Calculations on Pd4Ag3 (space group Immm) with r2SCAN meta-GGA yield a theoretical density of 11.20 g/cc, a ΔE vs. competing phases of 12 meV/atom, a cohesive energy (E_coh) of 3.62 eV per atom and a density of states at the Fermi level of 0.52 per eV per atom.
Calculations on copper manganese aluminum oxide (Cu8MnAl7O16) (space group C2/m) with B3LYP yield a theoretical density of 5.03 g/cc and a ΔE vs. competing phases of 14 meV/atom.
Calculations on vanadium cobalt silicide (V6CoSi) (space group Pm-3) (spin-unpolarized) with r2SCAN meta-GGA yield a theoretical density of 6.50 g/cc, a cohesive energy (E_coh) of 4.98 eV per atom and a density of states at the Fermi level of 1.268 per eV per atom.
Calculations on intermetallic LaY (space group R3m) with r2SCAN meta-GGA yield a theoretical density of 5.29 g/cc, a cohesive energy (E_coh) of 4.02 eV per atom and a density of states at the Fermi level of 0.90 per eV per atom.
With HSEsol, we obtain for Mg8Sn8Sb15N (space group C2) a theoretical density of 4.88 g/cc and a ΔE vs. competing phases of 91 meV/atom.
Calculations on intermetallic Pd2PtCu (space group Cmmm) with r2SCAN meta-GGA yield a theoretical density of 13.73 g/cc, a ΔE vs. competing phases of -6 meV/atom, a cohesive energy (E_coh) of 4.55 eV per atom and a density of states at the Fermi level of 0.97 per eV per atom.
Calculations on Nd2PtO4 (space group I4/mmm) with r2SCAN meta-GGA yield a theoretical density of 9.07 g/cc and a ΔE vs. competing phases of 84 meV/atom.
With r2SCAN meta-GGA, we obtain for titanium niobium carbide (TiNb2C2) (space group C2/c) a theoretical density of 6.64 g/cc, a ΔE vs. competing phases of 53 meV/atom, a cohesive energy (E_coh) of 7.26 eV per atom and a density of states at the Fermi level of 0.66 per eV per atom.